Calculated properties

formula & symmetry & case & functional & remark & mean electronic relative permittivity & long-wavelength refractive index (mean over directions) \\
\hline
Tl3AsSe2S & Cm & -1.6% uniaxial strain along [001] & GGA-PBE & doubtful & 9.666 & 3.109 \\